Simulation summary

Within DFT (LDA), ReCo2Si (Fm-3m) is found to have an average DOS within approximately ±0.2 eV of the Fermi level of 1.676 states/eV per atom, an average vF of 1.943 10⁵ m/s, a spin polarization ratio near the Fermi energy of -27.32 % and a largest atomic spin magnetic moment of 0.345 Bohr magnetons.